{"compound": "CsHfBr3", "space_group": "P63/mmc", "method": "GGA-PBEsol", "formation energy per atom [eV/atom]": -1.45}
{"compound": "cesium manganese bromide (Cs3MnBr5)", "space_group": "I4/mcm", "method": "r²SCAN", "formation energy per atom [eV/atom]": -1.92}
{"compound": "lead hafnium tin sulfide (Pb3HfSn2S9)", "space_group": "Cmmm", "method": "PET-OMat-S (machine-learned potential)", "formation energy per atom [eV/atom]": -0.42}
{"compound": "scandium bismuth iron oxide (ScBi2FeO6)", "space_group": "R3", "method": "r²SCAN", "remark": "not the ground state; doubtful: it includes the strain energy of another functional's geometry", "formation energy per atom [eV/atom]": -1.99}
{"compound": "B2NAs", "space_group": "P3m1", "method": "LDA", "formation energy per atom [eV/atom]": -0.16}
{"compound": "NbHfP", "space_group": "Pnma", "method": "GGA-PBE", "formation energy per atom [eV/atom]": -0.83}
{"compound": "Au2CdSnS4", "space_group": "I-42m", "method": "GGA-PBEsol", "formation energy per atom [eV/atom]": -0.21}
{"compound": "tantalum nickel carbide (Ta3NiC4)", "space_group": "Immm", "method": "PET-OMat-S (machine-learned potential)", "formation energy per atom [eV/atom]": -0.18}
{"compound": "tantalum molybdenum sulfide (TaMoS4)", "space_group": "R3m", "method": "PBE+D3(BJ)", "formation energy per atom [eV/atom]": -1.08}
{"compound": "lead strontium zirconium oxide (PbSrZr2O6)", "space_group": "I-42m", "method": "GGA-PBE", "formation energy per atom [eV/atom]": -2.87}
{"compound": "MgHfBi2", "space_group": "R-3m", "method": "PET-OMAD-S (machine-learned potential)", "formation energy per atom [eV/atom]": -0.13}
{"compound": "SnGe2O6", "space_group": "C2", "method": "GGA-PBE", "formation energy per atom [eV/atom]": -1.53}
{"compound": "ordered InP0.5Sb0.5", "space_group": "Cm", "method": "MS2", "remark": "doubtful: it includes the strain energy of another functional's geometry", "formation energy per atom [eV/atom]": 0.07}
{"compound": "lithium cadmium chloride (Li6CdCl8)", "space_group": "Fm-3m", "method": "GGA-PBE", "formation energy per atom [eV/atom]": -1.70}
{"compound": "Ru-Ni compound RuNi", "space_group": "R-3m", "method": "PW91", "remark": "doubtful: it includes the strain energy of another functional's geometry", "formation energy per atom [eV/atom]": 0.18}
{"compound": "zirconium niobium hydride (ZrNb2H4)", "space_group": "I41/a", "method": "MS2", "remark": "doubtful: it includes the strain energy of another functional's geometry", "formation energy per atom [eV/atom]": -0.37}